Calculated properties

With PBEsol, we obtain for Ta2CrIr (P4/mmm, tetragonal) a DOS within ~0.2 eV of EF of 0.687 states/eV per atom and a mean magnitude of the group velocity on the Fermi surface of 3.877 10⁵ m/s.
With r2SCAN, we obtain for TaW3 (P4/mmm, tetragonal) a DOS within ~0.2 eV of EF of 0.355 states/eV per atom, a mean magnitude of the group velocity on the Fermi surface of 7.825 10⁵ m/s, an orientationally averaged unscreened plasma frequency of 6.938 eV, a basal-plane Drude plasma energy ħω_p of 6.965 eV, a bare c-axis plasma frequency ωp,c of 6.883 eV and a direction-averaged resistivity scaling figure of merit (ρ0λ) of 9.963 10⁻¹⁶ Ω m².
With PBEsol, we obtain for La3Ge (Pm-3m, cubic) (at the lattice parameters of La3Sn) a DOS within ~0.2 eV of EF of 1.309 states/eV per atom, an orientationally averaged unscreened plasma frequency of 4.379 eV and a direction-averaged resistivity scaling figure of merit (ρ0λ) of 10.44 10⁻¹⁶ Ω m².
Calculations on MgCdZn2 (I4/mmm) (on the lattice of MgAuZn2) with HSE06 yield a DOS within ~0.2 eV of EF of 0.262 states/eV per atom and a mean magnitude of the group velocity on the Fermi surface of 11.95 10⁵ m/s.